Computed values

Compound, Symmetry, System, Method, Remark, Result
SrIrZn2, R-3m, "(11-20) surface, 8.6 Å film", HSE03, -, electron work function 3.64 eV
MnRuIr4, P2/m, -, TASK, -, magnetic moment per atom 0.44 μ_B/atom
cubic Y₃NpH₈, Pm3̄m, -, DFT-LDA, not the ground state, D(E) averaged from about 0.4 eV below to about 0.4 eV above EF 0.631 states/eV per atom; degree of spin polarisation around EF 59.90 %; Voigt–Reuss–Hill shear modulus 50.13 GPa; aggregate Young's modulus Y (VRH) 127.3 GPa; maximum spin magnetic moment on a single atom 2.917 Bohr magnetons; alloy formation enthalpy from the Fm3̄m parent compounds NpH₂ and YH₂ 6.880 meV per atom
monoclinic Sr₂PdIn₂, C2/m, "(001) surface plane, film 11.0 angstroms in thickness", DFT-LDA, doubtful: it includes the strain energy of another functional's geometry, γ_surf 0.76 J/m^2
rhombohedral CaMo₆Se₈, R3̄, "substitutional P impurity at the Se site (P_{Se}) (next to 1 Ca and 3 Mo), 1 out of 16", N12, -, D(E) averaged from about 0.4 eV below to about 0.4 eV above EF 0.474 states/eV per atom
Pd5Sn, Cmmm, -, HSE, -, theoretical band-gap energy 0.00 eV
rhombohedral SrCa₂Mg₂Ga₂, R3̄m, -, PET-OMat-S (machine-learned potential), -, B0 28 GPa
NbCo2Cu, Fm-3m, "(110) surface, 8.2 Å film", GGA-PBEsol, -, D(E) averaged from about 0.2 eV below to about 0.2 eV above EF 0.791 states/eV per atom